[HSE06 on r2SCAN geometries] amorphous In-Zn oxide (In:Zn = 5:1), In atom (neighbours O at 2.06, 2.10, 2.14, 2.17 and 2.50 Å; nearest metal In at 3.15 Å; 2.62 Å from the defect) at interstitial H (charge +1; as a hydroxyl; nearest metals Zn at 2.4 Å, In at 2.6 Å, In at 2.7 Å, In at 3.0 Å and In at 3.1 Å) (remark: such values missed their lab check, which had only other elements; a learned potential made the glass; the sign means little, as η is near 1): C_Q(¹¹⁵In) = 281 MHz, asymmetry parameter η of the electric field gradient tensor = 1
[HSE06 on r2SCAN geometries] amorphous-phase InGaZnO4, In atom (bonded to 5 O; 3.44 Å from the defect) at interstitial H (charge +1; as a hydroxyl; nearest metals Zn at 2.6 Å, In at 2.6 Å, Ga at 2.6 Å, In at 2.7 Å and Zn at 2.8 Å) (remark: such values missed their lab check, which had only other elements; a learned potential made the glass; includes a lasting rearrangement of the glass): C_Q(¹¹⁵In) = -182 MHz
[LAK on r2SCAN geometries] amorphous In2O3, In atom (neighbours O at 2.15, 2.18, 2.24 and 2.25 Å; H at 1.74 Å; nearest metal In at 3.18 Å; 1.74 Å from the defect) at two interstitial H from a split H2 (charge 0; as one H on metal and a hydroxyl; the metals nearest to either H are In at 1.7 Å, In at 2.7 Å, In at 2.8 Å, In at 2.9 Å and In at 3.2 Å) (remark: such values missed their lab check, which had only other elements; a learned potential made the glass; includes a lasting rearrangement of the glass): C_Q(¹¹⁵In) = -386 MHz, asymmetry parameter η of the electric field gradient tensor = 0.57
[LAK on r2SCAN geometries] amorphous indium-gallium oxide (1:2 In:Ga), In atom (bonded to 6 O; 3.71 Å from the defect) at interstitial H (charge +1; as a hydroxyl; nearest metals Ga at 2.3 Å, In at 2.4 Å, In at 2.6 Å, Ga at 2.7 Å and In at 2.9 Å) (remark: such values missed their lab check, which had only other elements; a learned potential made the glass): C_Q(¹¹⁵In) = 189 MHz